First-principles data

formula & symmetry & method & incompressibility [GPa] \\
\hline
AgZn4 & C2/m & PET-MAD-S 1.6 (machine-learned potential) & 84 \\
YInO2S & P4mm & DFT (PBEsol) & 96 \\